{"compound": "TiGeO₃", "space_group": "No. 87", "method": "r²SCAN+U+rVV10", "ΔE(VB1–VB2) [eV]": 0.65}
{"compound": "VNaRb₂S₄", "space_group": "No. 70", "method": "r²SCAN+rVV10", "ΔE(VB1–VB2) [eV]": 0.00}
{"compound": "PtKRbS₂", "space_group": "No. 44", "method": "r²SCAN+rVV10", "ΔE(VB1–VB2) [eV]": 0.97}
{"compound": "PbRb₂P₂O₇", "space_group": "No. 15", "method": "r²SCAN", "ΔE(VB1–VB2) [eV]": 0.05}
{"compound": "Li₅BrO₆", "space_group": "No. 12", "method": "r²SCAN", "ΔE(VB1–VB2) [eV]": 0.06}
{"compound": "Er₂DyNa₃S₆", "space_group": "No. 12", "method": "r²SCAN", "ΔE(VB1–VB2) [eV]": 0.00}
{"compound": "TiZnNa₂O₄", "space_group": "No. 82", "method": "r²SCAN", "ΔE(VB1–VB2) [eV]": 0.10}
{"compound": "Cd₂BaK₂O₄", "space_group": "No. 12", "method": "r²SCAN", "ΔE(VB1–VB2) [eV]": 0.01}
{"compound": "YGeSbO₅", "space_group": "No. 61", "method": "r²SCAN", "ΔE(VB1–VB2) [eV]": 0.00}
{"compound": "C16H9ClF3N3O2", "space_group": "Pc", "method": "r²SCAN+rVV10", "ΔE(VB1–VB2) [eV]": 0.00}
{"compound": "WZnSr₂O₆", "space_group": "No. 87", "method": "r²SCAN", "ΔE(VB1–VB2) [eV]": 0.00}
{"compound": "C3Se2Cl4", "space_group": "P21/m", "method": "r²SCAN+rVV10", "ΔE(VB1–VB2) [eV]": 0.00}
{"compound": "Sb2Se3", "space_group": "Fdd2", "method": "r²SCAN+rVV10", "ΔE(VB1–VB2) [eV]": 0.28}
{"compound": "Ba₅As₂O₁₂S₂", "space_group": "No. 6", "method": "r²SCAN", "ΔE(VB1–VB2) [eV]": 0.41}
{"compound": "calcite-type AlBO₃", "method": "r²SCAN", "ΔE(VB1–VB2) [eV]": 0.00}
{"compound": "Ba3Br2F4", "space_group": "I4/mmm", "method": "r²SCAN", "ΔE(VB1–VB2) [eV]": 0.00}